Relaxed structures from a DFT study of these cases:
- an N dangling bond (backed by two Si) with added F near the interface of Si3N4 on the polar faces of Al0.25Ga0.75N
- an N dangling bond (backed by two Si) near the interface of Si3N4 on the polar faces of Al0.25Ga0.75N

They can include metastable forms and reference structures, such as a clean host or a free molecule. Learned potentials proposed many of the starting structures, and made any amorphous part.

A periodic cell (Al20Ga55H20N146Si50, charge +1), relaxed in HSE06:
291
Lattice="11.4786 0 0 -0.4415 11.4701 0 -0.3003 -0.2072 23.7841" pbc="T T T"
H 7.218 10.355 0.031
N 0.023 6.634 0.544
N 10.114 1.195 0.576
N 9.149 4.429 0.711
N 6.949 2.004 0.837
N 3.793 2.714 0.819
N 0.722 3.504 0.84
N 6.054 5.032 0.756
N 4.276 11.084 0.762
N 1.59 0.42 0.949
N 8.276 7.384 0.922
N 5.211 8.047 0.915
N 2.091 8.907 0.852
N 10.521 9.689 0.85
N 3.071 5.807 0.959
N 7.428 10.432 1.014
Ga 6.5 0.292 1.444
Ga 3.324 0.891 1.437
Al 0.382 1.681 1.401
Ga 8.651 2.559 1.355
Ga 5.638 3.207 1.416
Ga 10.939 4.877 1.412
Ga 1.768 7.057 1.392
Ga 10.115 7.856 1.35
Al 0.804 10.191 1.436
Al 9.199 10.941 1.39
Ga 2.553 4.099 1.465
Ga 7.792 5.595 1.456
Al 4.731 6.274 1.458
Ga 3.871 9.336 1.5
Ga 6.951 8.636 1.552
N 0.328 1.754 3.296
N 8.76 2.526 3.306
N 10.943 4.845 3.319
N 10.079 7.838 3.304
N 0.834 10.078 3.338
N 9.194 10.932 3.275
N 6.498 0.21 3.385
N 3.463 0.955 3.379
N 5.627 3.328 3.368
N 2.548 4.054 3.406
N 7.797 5.551 3.374
N 4.8 6.33 3.376
N 1.711 7.113 3.379
N 3.873 9.325 3.422
N 6.922 8.616 3.456
Ga 1.663 0.443 3.94
Al 3.019 5.828 3.931
Ga 10.072 1.24 3.975
Ga 6.955 2.016 3.959
Ga 3.872 2.754 4.001
Ga 0.781 3.522 3.985
Ga 9.181 4.305 3.979
Al 6.06 5.06 3.989
Ga -0.053 6.608 4.006
Ga 8.305 7.346 3.99
Al 5.19 8.079 4.021
Al 2.116 8.855 4.008
Ga 10.526 9.64 3.955
Ga 7.415 10.433 3.996
Ga 4.315 11.144 4.046
N 1.676 0.457 5.903
N 10.078 1.224 5.914
N 6.966 1.956 5.918
N 3.874 2.745 5.936
N 0.757 3.54 5.931
N 9.235 4.302 5.917
N 6.089 5.041 5.869
N 2.982 5.838 5.853
N -0.049 6.555 5.95
N 8.318 7.359 5.92
N 5.175 8.126 5.897
N 2.147 8.849 5.905
N 10.519 9.646 5.897
N 7.401 10.452 5.938
N 4.348 11.127 5.991
Al 6.527 0.209 6.546
Ga 8.742 2.498 6.527
Ga 5.646 3.258 6.546
Ga 2.552 4.048 6.533
Al 10.968 4.799 6.538
Ga 7.854 5.558 6.511
Ga 4.756 6.318 6.524
Al 1.706 7.089 6.498
Ga 10.096 7.867 6.547
Ga 6.957 8.638 6.517
Al 3.878 9.361 6.531
Ga 3.435 0.96 6.577
Ga 0.369 1.734 6.573
Ga 0.816 10.141 6.563
Ga 9.193 10.91 6.558
N 6.525 0.207 8.445
N 10.983 4.783 8.428
N 7.818 5.548 8.441
N 1.716 7.085 8.383
N 3.915 9.321 8.416
N 3.412 0.994 8.534
N 0.408 1.693 8.537
N 8.746 2.496 8.464
N 5.619 3.277 8.498
N 2.601 4 8.488
N 4.817 6.309 8.479
N 10.097 7.901 8.484
N 6.939 8.616 8.456
N 0.838 10.184 8.531
N 9.202 10.906 8.505
Ga 9.189 4.304 9.035
Ga -0.047 6.594 9.034
Ga 8.306 7.351 9.029
Al 5.216 8.083 9.033
Ga 10.078 1.228 9.114
Ga 6.97 1.99 9.096
Al 3.887 2.751 9.109
Ga 0.835 3.508 9.137
Al 6.099 5.026 9.055
Ga 3.013 5.807 9.092
Ga 2.149 8.845 9.108
Ga 7.416 10.399 9.09
Ga 4.299 11.125 9.071
Al 1.708 0.447 9.177
Ga 10.55 9.683 9.197
N 6.129 4.99 10.945
N 8.345 7.367 10.937
N 5.216 8.077 10.918
N 3.897 2.756 11.007
N 9.193 4.304 10.956
N 2.964 5.83 11.037
N -0.02 6.628 10.957
N 7.427 10.398 11.049
N 4.258 11.036 11.01
N 1.684 0.446 11.104
N 10.065 1.287 11.055
N 7.033 1.967 11.063
N 0.818 3.487 11.131
N 2.181 8.786 11.069
N 10.556 9.741 11.215
Ga 10.965 4.851 11.528
Ga 4.783 6.264 11.546
Ga 6.462 0.153 11.59
Al 8.78 2.57 11.573
Ga 5.667 3.219 11.621
Ga 7.86 5.605 11.59
Ga 10.101 7.886 11.614
Ga 6.987 8.584 11.569
Al 3.926 9.251 11.601
Ga 3.478 0.958 11.709
Al 0.346 1.704 11.65
Al 1.669 7.056 11.673
Ga 9.127 11.017 11.747
Ga 2.601 4.049 11.781
Ga 0.949 10.099 11.842
H 0.209 1.536 13.235
H 3.749 1.128 13.293
N 6.093 -0.003 13.422
N 8.932 2.94 13.377
N 5.023 6.093 13.437
N 10.807 5.168 13.461
N 8.086 5.747 13.508
N 10.005 7.782 13.51
N 6.998 8.263 13.459
N 1.402 7.127 13.553
N 4.079 8.66 13.551
N 5.579 3.13 13.72
N 2.95 4.275 13.659
N 9.015 -0.004 13.788
N 1.643 9.805 13.763
H 6.551 3.385 13.927
H -0.006 4.507 13.879
Si 9.161 4.546 13.941
H 4.276 9.597 13.936
Si 8.406 7.385 14.011
Si 5.505 7.595 14.035
Si -0.201 6.804 14.119
Si 4.561 4.646 14.191
H 0.453 2.681 14.31
Si 2.41 8.313 14.297
H 9.325 10.968 14.315
Si 5.612 1.342 14.433
Si 8.834 1.715 14.545
Si 6.958 11.178 14.479
Si 0.97 10.594 15.034
N 7.263 1.376 15.135
N 0.576 3.375 15.057
Si 2.198 3.903 15.135
N 1.588 0.798 15.297
N 10.729 10.634 15.383
N 9.226 4.301 15.614
N 10.107 1.825 15.731
N 3.415 2.761 15.707
N 5.697 7.647 15.749
N 8.471 7.817 15.726
N 4.673 0.476 15.763
N 6.606 10.171 15.79
N 4.737 4.862 15.914
N -0.373 6.734 15.876
Si -0.054 0.802 15.966
N 2.821 8.026 16.003
Si 3.054 1.196 16.111
Si 10.623 3.439 16.06
H 9.034 5.083 16.221
N 1.971 5.232 16.285
Si 7.044 8.575 16.282
Si 9.819 7.535 16.743
Si 4.389 7.939 16.743
N 1.294 10.02 16.688
Si 4.611 3.372 16.804
Si 5.276 10.87 16.762
H 6.496 2.072 16.928
Si 3.488 5.412 17.036
Si 0.514 5.72 17.029
Si -0.371 10.171 17.008
Si 2.511 9.168 17.411
N 4.239 9.584 17.36
N 11.082 4.145 17.534
N 5.756 2.39 17.558
N -0.151 0.305 17.67
N 2.57 1.399 17.742
H 6.892 5.925 17.716
N 10.321 8.911 17.734
N 6.815 0.119 18.024
N 3.609 4.042 18.049
N 9.454 6.409 17.974
N 4.089 6.713 17.955
N 7.078 8.758 18.002
H 2.028 0.666 18.168
N 0.654 6.759 18.438
Si 2.797 2.763 18.74
Si 8.005 5.915 18.68
Si 7.339 10.361 18.702
Si 10.398 0.593 19.034
Si 5.865 1.305 18.997
Si 10.21 3.866 19.065
Si 10.628 6.533 19.243
N 2.089 8.894 19.168
N 8.477 4.355 19.272
N 8.977 10.669 19.26
Si 10.112 9.304 19.424
N 10.112 2.18 19.583
Si 6.545 8.114 19.568
Si 4.329 6.276 19.666
N 4.998 -0.12 19.81
N 4.003 2.212 19.834
N 1.527 3.17 19.827
Si 1.641 7.307 19.786
N 5.486 4.878 20.031
N -0.432 5.037 19.989
N 7.544 6.839 20.096
N 4.938 7.918 20.126
N 2.624 5.925 20.165
N 9.929 7.806 20.166
N 6.679 9.752 20.177
N 2.15 0.376 20.327
N 6.478 2.437 20.264
Si 7.175 4.005 20.326
N -0.056 9.99 20.385
Si 1.709 10.117 20.397
N 10.982 1.327 20.544
Si 1.255 4.743 20.515
Si 3.805 0.701 20.637
Si 4.959 3.337 20.607
Si 4.787 9.719 20.642
Si 1.207 1.738 20.767
H -0.462 10.674 21.013
Si 8.719 7.381 21.317
H 7.729 0.898 21.447
N 0.715 7.38 21.412
H 0.146 8.221 21.358
N 3.12 9.911 21.5
Si 7.241 10.059 21.796
N 8.372 0.299 21.988
N 7.339 4.318 22.063
N 4.478 3.63 22.233
N 0.797 4.821 22.221
N 9.554 6.029 22.214
N 8.212 8.738 22.191
N 4.067 0.946 22.312
N 5.514 10.118 22.256
N 1.634 2.277 22.355
N 10.059 3.018 22.442
H 5.435 6.135 22.376
Si -0.156 6.237 22.509
Si 9.565 1.342 22.663
Si 8.928 4.434 22.73
Si 5.731 4.749 22.784
Si 4.037 10.827 22.799
Si 3.401 2.402 22.888
Si 0.363 3.331 22.904
H 1.857 8.683 23.616
H 10.153 9.464 23.614
H 7.926 7.342 23.698
H 4.942 7.89 23.681

A periodic cell (Al20FGa55H20N146Si50), relaxed in r2SCAN:
292
Lattice="11.4786 0 0 -0.4415 11.4701 0 -0.3003 -0.2072 23.7841" pbc="T T T"
H 7.272 10.325 0.016
N 10.198 1.206 0.473
N 0.045 6.636 0.541
N 9.178 4.413 0.683
N 6.992 1.985 0.781
N 3.835 2.719 0.834
N 0.752 3.525 0.841
N 6.092 5.031 0.768
N 2.127 8.902 0.835
N 10.563 9.685 0.816
N 4.306 11.083 0.775
N 1.637 0.42 0.939
N 3.103 5.809 0.942
N 8.305 7.374 0.916
N 5.245 8.046 0.905
N 7.469 10.427 1.001
Ga 8.741 2.503 1.243
Ga 10.141 7.861 1.329
Al 9.25 10.972 1.309
Ga 6.537 0.282 1.421
Ga 3.36 0.897 1.433
Al 0.407 1.682 1.353
Ga 5.69 3.193 1.397
Ga 10.954 4.877 1.401
Ga 7.836 5.576 1.445
Al 4.765 6.273 1.447
Ga 1.794 7.053 1.372
Al 0.841 10.191 1.407
Ga 2.582 4.101 1.455
Ga 6.987 8.637 1.537
Ga 3.903 9.334 1.491
N 8.791 2.518 3.25
N 9.228 10.94 3.227
N 0.359 1.757 3.268
N 10.966 4.848 3.311
N 10.103 7.845 3.288
N 0.861 10.078 3.318
N 6.527 0.209 3.367
N 3.491 0.957 3.379
N 5.663 3.323 3.354
N 2.577 4.059 3.402
N 7.826 5.55 3.366
N 4.825 6.331 3.368
N 1.737 7.115 3.368
N 6.948 8.616 3.445
N 3.897 9.322 3.416
Ga 1.685 0.447 3.916
Ga 10.098 1.244 3.938
Ga 6.998 2.016 3.929
Ga 9.203 4.289 3.949
Al 3.043 5.831 3.922
Ga 10.547 9.652 3.925
Ga 3.903 2.756 3.985
Ga 0.806 3.52 3.963
Al 6.087 5.059 3.971
Ga -0.032 6.612 3.989
Ga 8.332 7.346 3.973
Al 5.216 8.081 4.01
Al 2.137 8.858 3.992
Ga 7.456 10.437 3.964
Ga 4.344 11.146 4.03
N 2.998 5.845 5.847
N 1.693 0.461 5.888
N 10.097 1.228 5.89
N 6.987 1.958 5.899
N 3.895 2.751 5.926
N 0.775 3.545 5.917
N 9.252 4.301 5.898
N 6.106 5.044 5.856
N -0.031 6.56 5.939
N 8.335 7.361 5.909
N 5.191 8.131 5.889
N 2.164 8.853 5.894
N 10.536 9.653 5.877
N 7.422 10.457 5.916
N 4.368 11.13 5.981
Al 6.547 0.213 6.528
Ga 8.761 2.499 6.51
Ga 5.669 3.26 6.531
Ga 2.569 4.052 6.521
Al 10.983 4.803 6.519
Ga 7.873 5.558 6.494
Ga 4.774 6.321 6.516
Al 1.721 7.096 6.49
Ga 10.113 7.875 6.529
Ga 6.976 8.644 6.501
Al 3.893 9.366 6.521
Ga 0.831 10.146 6.547
Ga 9.211 10.917 6.539
Ga 3.453 0.964 6.561
Ga 0.385 1.738 6.555
N 6.535 0.214 8.43
N 10.992 4.79 8.414
N 7.825 5.553 8.429
N 1.726 7.096 8.379
N 6.944 8.625 8.444
N 3.921 9.328 8.41
N 3.421 1.001 8.523
N 0.417 1.7 8.525
N 8.757 2.501 8.451
N 5.63 3.283 8.488
N 2.611 4.006 8.481
N 4.827 6.315 8.474
N 10.106 7.91 8.47
N 0.845 10.191 8.52
N 9.211 10.913 8.49
Ga 9.199 4.312 9.024
Al 6.106 5.031 9.048
Ga -0.04 6.602 9.024
Ga 8.314 7.359 9.012
Al 5.221 8.09 9.028
Ga 10.087 1.234 9.107
Ga 6.979 1.996 9.088
Al 3.897 2.756 9.101
Ga 0.841 3.516 9.13
Ga 3.02 5.814 9.088
Ga 2.153 8.857 9.111
Ga 7.426 10.407 9.081
Ga 4.308 11.133 9.063
Al 1.717 0.453 9.167
Ga 10.558 9.692 9.188
N 9.193 4.312 10.945
N 6.127 4.999 10.941
N -0.019 6.641 10.946
N 8.342 7.38 10.921
N 5.209 8.085 10.914
N 3.901 2.763 11.001
N 2.963 5.84 11.036
N 7.427 10.409 11.041
N 4.26 11.047 11.003
N 1.684 0.452 11.091
N 10.067 1.294 11.051
N 7.035 1.978 11.058
N 0.817 3.494 11.129
N 2.178 8.804 11.079
N 10.556 9.752 11.207
Ga 10.965 4.865 11.521
Ga 6.461 0.165 11.588
Al 8.782 2.578 11.57
Ga 5.668 3.227 11.629
Ga 7.859 5.619 11.578
Ga 4.782 6.27 11.555
Ga 10.097 7.899 11.601
Ga 6.981 8.595 11.561
Al 3.926 9.266 11.606
Ga 3.472 0.966 11.71
Al 0.35 1.706 11.652
Al 1.667 7.068 11.674
Ga 2.603 4.056 11.783
Ga 9.127 11.023 11.753
Ga 0.941 10.115 11.865
H 0.231 1.517 13.23
H 3.708 1.12 13.286
N 6.088 0.004 13.419
N 8.927 2.945 13.374
N 10.789 5.196 13.447
N 6.977 8.28 13.449
N 8.07 5.769 13.493
N 5.007 6.107 13.451
N 1.39 7.145 13.546
N 9.99 7.814 13.495
N 4.054 8.689 13.555
N 5.575 3.139 13.726
N 2.953 4.276 13.657
N 9.017 -0.011 13.79
N 1.574 9.825 13.813
H 6.549 3.388 13.938
H -0.02 4.531 13.867
Si 9.141 4.562 13.927
H 4.256 9.624 13.95
Si 8.391 7.412 14.004
Si 5.486 7.616 14.042
Si -0.218 6.834 14.113
Si 4.557 4.654 14.211
H 0.445 2.662 14.297
Si 2.379 8.337 14.313
H 9.318 10.968 14.342
Si 5.607 1.339 14.45
Si 8.835 1.717 14.549
Si 6.953 11.175 14.48
N 0.554 3.399 15.007
N 7.262 1.377 15.139
Si 2.176 3.901 15.121
Si 0.898 10.599 15.106
N 1.529 0.801 15.371
N 10.668 10.644 15.518
N 9.2 4.317 15.594
N 10.119 1.837 15.71
N 3.369 2.739 15.71
N 8.459 7.847 15.714
N 4.653 0.46 15.767
N 5.681 7.649 15.755
N 6.58 10.166 15.78
N 4.708 4.836 15.943
N -0.388 6.782 15.868
Si 10.609 3.455 16.021
N 2.796 8.041 16.005
Si -0.101 0.808 16.111
Si 3.023 1.177 16.142
H 9.018 5.1 16.207
N 1.948 5.25 16.254
Si 7.029 8.582 16.294
Si 9.801 7.577 16.747
Si 4.362 7.925 16.746
Si 4.542 3.344 16.839
N 1.272 10.024 16.755
Si 5.258 10.855 16.774
H 6.449 2.089 16.94
Si 0.498 5.748 17.007
Si 3.444 5.393 17.055
Si -0.384 10.2 17.14
Si 2.499 9.162 17.449
N 4.232 9.57 17.382
N 11.058 4.19 17.478
N 5.697 2.366 17.579
H 6.823 6.028 17.705
N -0.179 0.323 17.844
N 2.588 1.356 17.791
N 10.291 8.915 17.789
N 6.822 0.089 18.021
F 8.722 2.102 18.013
N 9.406 6.433 17.952
N 4.052 6.701 17.954
N 7.083 8.759 18.008
N 3.498 4.005 18.056
H 2.043 0.614 18.202
N 0.615 6.754 18.437
Si 7.937 5.994 18.666
Si 7.364 10.357 18.726
Si 2.672 2.737 18.794
Si 10.079 3.929 18.941
Si 5.937 1.277 18.998
N 9.672 2.212 19.141
N 8.386 4.448 19.241
Si 10.58 6.529 19.229
N 2.107 8.853 19.191
Si 10.382 0.645 19.298
N 8.974 10.661 19.369
Si 10.108 9.293 19.493
Si 6.501 8.128 19.575
Si 4.283 6.28 19.676
N 4.983 -0.054 19.814
N 1.303 3.041 19.829
Si 1.613 7.273 19.796
N 10.958 5.004 19.947
N 3.804 2.313 19.99
N 5.434 4.907 20.02
N 2.572 5.865 20.136
N 7.502 6.872 20.111
N 4.894 7.927 20.127
N 6.401 2.477 20.23
N 9.906 7.776 20.179
N 6.641 9.757 20.174
Si 7.124 4.034 20.304
N 2.144 0.326 20.367
N -0.027 9.898 20.441
Si 1.723 10.071 20.433
Si 1.15 4.665 20.483
Si 4.899 3.375 20.609
Si 3.78 0.752 20.652
Si 4.784 9.746 20.655
Si 1.136 1.609 20.91
N 10.991 0.952 20.999
H -0.39 10.687 20.986
Si 8.698 7.38 21.329
N 0.713 7.376 21.419
H 0.171 8.239 21.377
N 3.139 9.882 21.53
Si 7.263 10.1 21.772
N 8.369 0.289 22.014
N 7.352 4.318 22.043
N 0.785 4.836 22.194
N 9.551 6.035 22.22
N 8.214 8.757 22.18
H 7.56 0.839 22.33
N 4.074 0.947 22.333
N 4.513 3.653 22.268
N 5.533 10.152 22.262
Si 9.803 1.267 22.38
N 1.671 2.302 22.4
N 10.112 3.045 22.38
H 5.482 6.146 22.395
Si -0.157 6.248 22.505
Si 8.96 4.412 22.694
Si 5.768 4.754 22.798
Si 4.052 10.832 22.81
Si 3.428 2.419 22.898
Si 0.375 3.357 22.902
H 1.903 8.673 23.597
H 10.206 9.452 23.575
H 7.947 7.324 23.689
H 4.973 7.896 23.668

A periodic cell (Al20FGa55H20N146Si50), relaxed in r2SCAN:
292
Lattice="11.4786 0 0 -0.4415 11.4701 0 -0.3003 -0.2072 23.7841" pbc="T T T"
H 7.274 10.331 0.014
N 10.197 1.203 0.478
N 0.041 6.635 0.544
N 9.177 4.409 0.681
N 6.992 1.984 0.791
N 3.837 2.717 0.827
N 0.75 3.523 0.846
N 6.096 5.03 0.764
N 2.126 8.9 0.838
N 10.562 9.684 0.818
N 4.307 11.078 0.772
N 8.305 7.374 0.916
N 5.244 8.044 0.904
N 1.636 0.419 0.952
N 3.103 5.807 0.952
N 7.468 10.426 1.001
Ga 8.743 2.501 1.239
Ga 10.14 7.86 1.327
Al 9.248 10.971 1.308
Ga 6.534 0.279 1.416
Ga 3.365 0.897 1.424
Al 0.405 1.681 1.354
Ga 5.688 3.194 1.389
Ga 2.583 4.094 1.449
Ga 10.952 4.876 1.397
Ga 7.837 5.575 1.44
Al 4.768 6.27 1.441
Ga 1.791 7.051 1.369
Al 0.84 10.189 1.409
Ga 6.986 8.636 1.533
Ga 3.903 9.333 1.489
N 9.226 10.94 3.228
N 0.357 1.756 3.273
N 8.791 2.518 3.252
N 10.965 4.849 3.311
N 10.102 7.846 3.289
N 0.86 10.077 3.323
N 6.526 0.208 3.369
N 3.492 0.957 3.379
N 5.661 3.324 3.355
N 2.578 4.056 3.402
N 7.826 5.55 3.365
N 4.827 6.333 3.368
N 1.736 7.115 3.37
N 6.947 8.616 3.445
N 3.897 9.323 3.418
Ga 1.686 0.447 3.91
Ga 10.096 1.243 3.937
Ga 6.997 2.016 3.921
Ga 9.202 4.29 3.946
Al 3.044 5.831 3.913
Ga 10.545 9.652 3.923
Ga 3.904 2.755 3.982
Ga 0.805 3.521 3.958
Al 6.088 5.06 3.966
Ga -0.033 6.613 3.986
Ga 8.331 7.346 3.97
Al 5.217 8.081 4.008
Al 2.138 8.858 3.991
Ga 7.454 10.436 3.962
Ga 4.344 11.146 4.028
N 2.999 5.846 5.845
N 1.695 0.462 5.893
N 10.095 1.228 5.892
N 6.987 1.96 5.898
N 3.895 2.75 5.932
N 0.775 3.547 5.917
N 9.252 4.304 5.898
N 6.106 5.046 5.854
N -0.032 6.562 5.939
N 8.333 7.365 5.909
N 5.191 8.133 5.891
N 2.164 8.855 5.896
N 10.533 9.655 5.878
N 7.42 10.458 5.918
N 4.369 11.132 5.987
Al 6.549 0.217 6.525
Ga 0.382 1.742 6.546
Ga 8.761 2.503 6.505
Ga 5.672 3.263 6.524
Ga 2.568 4.055 6.514
Al 10.982 4.805 6.515
Ga 7.873 5.562 6.49
Ga 4.774 6.322 6.511
Al 1.721 7.097 6.485
Ga 10.111 7.876 6.526
Ga 6.976 8.648 6.503
Al 3.893 9.367 6.52
Ga 0.827 10.144 6.54
Ga 9.207 10.917 6.54
Ga 3.454 0.964 6.56
N 6.537 0.221 8.435
N 8.757 2.506 8.448
N 10.994 4.793 8.412
N 7.825 5.558 8.427
N 1.727 7.099 8.376
N 3.921 9.333 8.416
N 3.423 0.998 8.546
N 0.413 1.703 8.521
N 5.633 3.289 8.486
N 2.611 4.009 8.481
N 4.827 6.317 8.473
N 10.103 7.914 8.469
N 6.942 8.632 8.45
N 0.838 10.188 8.517
N 9.204 10.915 8.496
Ga 9.199 4.318 9.02
Al 6.109 5.037 9.048
Ga -0.04 6.607 9.019
Ga 8.312 7.363 9.012
Al 5.222 8.089 9.029
Al 1.697 0.449 9.14
Ga 10.082 1.236 9.104
Ga 6.984 2.006 9.089
Al 3.905 2.77 9.084
Ga 0.84 3.52 9.127
Ga 3.021 5.819 9.084
Ga 2.149 8.859 9.109
Ga 7.421 10.413 9.097
Ga 4.327 11.126 9.056
Ga 10.55 9.693 9.192
N 9.196 4.322 10.94
N 6.127 5.002 10.943
N -0.018 6.649 10.939
N 8.339 7.387 10.919
N 5.205 8.088 10.914
N 10.068 1.294 11.045
N 3.913 2.763 11.003
N 2.965 5.842 11.032
N 4.279 11.048 11.033
N 1.673 0.446 11.086
N 7.048 1.994 11.056
N 0.82 3.494 11.128
N 2.176 8.811 11.077
N 7.407 10.425 11.066
N 10.546 9.763 11.214
Ga 3.463 0.963 11.5
Ga 10.966 4.874 11.52
Ga 6.477 0.206 11.641
Al 8.798 2.588 11.569
Ga 7.862 5.624 11.587
Ga 4.784 6.272 11.56
Ga 10.093 7.902 11.602
Ga 6.978 8.598 11.569
Al 3.922 9.253 11.617
Al 0.338 1.713 11.654
Ga 5.692 3.237 11.654
Al 1.666 7.071 11.671
Ga 2.597 4.068 11.786
Ga 9.111 11.036 11.777
Ga 0.927 10.099 11.882
H 0.246 1.481 13.227
H 3.689 1.192 13.347
N 9.003 2.945 13.364
N 10.807 5.209 13.439
N 6.974 8.256 13.439
N 6.059 0.228 13.48
N 8.085 5.761 13.499
N 5.008 6.107 13.452
N 1.394 7.154 13.537
N 9.991 7.818 13.492
N 2.988 4.257 13.641
N 4.059 8.696 13.555
N 5.506 3.096 13.709
N 8.953 0.041 13.78
N 1.573 9.834 13.81
H 0.005 4.544 13.858
Si 9.17 4.565 13.929
H 6.48 3.13 14.03
Si 8.393 7.412 14.005
Si 5.49 7.612 14.045
H 4.256 9.612 13.989
Si -0.213 6.842 14.113
Si 4.589 4.646 14.21
Si 4.948 1.304 14.275
H 0.482 2.651 14.302
Si 2.381 8.338 14.317
H 9.2 10.966 14.346
Si 7.313 -0.105 14.579
Si 8.985 1.74 14.561
N 0.596 3.423 14.968
Si 2.215 3.894 15.104
Si 0.884 10.583 15.116
N 7.503 1.443 15.331
N 1.513 0.785 15.394
N 10.654 10.629 15.532
N 9.255 4.311 15.59
N 4.508 0.336 15.745
N 10.223 1.862 15.731
N 3.408 2.658 15.654
N 8.455 7.872 15.705
N 6.493 10.185 15.728
N 5.679 7.648 15.753
N 4.716 4.782 15.938
N -0.381 6.792 15.865
Si 10.683 3.478 16.02
N 2.797 8.041 15.997
Si -0.082 0.779 16.153
Si 2.966 1.147 16.223
H 9.039 5.071 16.221
N 1.971 5.258 16.215
H 7.252 1.716 16.28
Si 7.015 8.614 16.27
Si 9.79 7.572 16.744
Si 4.358 7.908 16.75
N 1.264 9.999 16.756
Si 5.205 10.836 16.783
Si 4.576 3.271 16.858
Si 3.463 5.357 17.039
Si 0.528 5.761 16.998
Si -0.391 10.168 17.149
N 4.221 9.537 17.413
N -0.374 4.203 17.481
Si 2.492 9.143 17.461
N 5.588 2.235 17.564
H 6.824 6.008 17.695
N 2.495 1.373 17.832
N 10.28 8.896 17.801
N -0.174 0.286 17.869
N 9.404 6.417 17.938
N 4.052 6.674 17.94
N 6.827 0.037 17.994
F 8.73 2.074 18.022
N 3.451 3.98 18.017
N 7.086 8.751 17.988
H 1.87 0.677 18.21
N 0.622 6.756 18.432
Si 7.935 5.977 18.658
Si 7.364 10.336 18.721
Si 2.648 2.752 18.819
Si 5.951 1.286 18.899
Si 10.099 3.924 18.936
N 9.701 2.204 19.126
N 8.396 4.432 19.231
Si 10.58 6.527 19.214
N 2.098 8.844 19.198
Si 10.383 0.628 19.318
N 8.97 10.648 19.379
Si 10.105 9.284 19.506
Si 6.492 8.115 19.559
Si 4.281 6.267 19.668
N 4.977 -0.053 19.794
N 1.256 3.036 19.836
Si 1.613 7.264 19.804
N 10.954 5.012 19.948
N 5.428 4.898 20.004
N 3.727 2.346 20.06
N 2.568 5.854 20.139
N 7.5 6.863 20.097
N 4.887 7.916 20.111
N 6.392 2.462 20.199
N 9.903 7.761 20.176
N 6.637 9.741 20.166
Si 7.127 4.007 20.285
N 2.14 0.315 20.384
Si 1.723 10.065 20.443
Si 1.139 4.661 20.489
N -0.029 9.883 20.454
Si 3.782 0.759 20.638
Si 4.902 3.362 20.594
Si 4.78 9.758 20.636
Si 1.137 1.602 20.922
N 10.991 0.935 21.014
H -0.39 10.674 21
Si 8.691 7.367 21.322
N 0.71 7.369 21.425
H 0.173 8.236 21.38
N 3.139 9.864 21.535
Si 7.259 10.087 21.764
N 8.369 0.277 22.014
N 7.357 4.302 22.029
N 0.777 4.833 22.201
N 9.546 6.029 22.222
N 8.211 8.744 22.177
H 7.553 0.834 22.294
N 4.078 0.936 22.329
N 4.536 3.643 22.268
N 5.534 10.146 22.255
Si 9.801 1.258 22.38
N 1.669 2.299 22.41
N 10.112 3.036 22.382
H 5.5 6.141 22.389
Si -0.164 6.245 22.503
Si 8.96 4.403 22.686
Si 5.779 4.746 22.788
Si 4.052 10.823 22.8
Si 3.438 2.415 22.882
Si 0.374 3.351 22.905
H 1.903 8.674 23.6
H 10.207 9.451 23.578
H 7.949 7.327 23.689
H 4.972 7.899 23.666
